TiGe in Cmcm by MS-B86bl → formation energy -0.65 eV per atom
ordered CdS0.6Te0.4 in I-4m2 by PET-OMAD-S+D3(BJ) (machine-learned potential) → formation energy -0.48 eV per atom
GeO2 in Fm-3m by HSE06 → formation energy -0.90 eV per atom; vs experimental value: GeO2 (hexagonal, P3121): formation enthalpy = -557.82 kJ/mol (298 K)
Pb2CGe in I-42d by mBEEF (remark: doubtful: it includes the strain energy of another functional's geometry) → formation energy 0.89 eV per atom